Simulation summary

r²SCAN predicts that ordered Ba0.5Sr3.5PdAu3 (Fmm2) has a V/N of 29 Å3/atom.
rev-vdW-DF2 gives As2SO2 (C2) a V/N of 19 Å3/atom.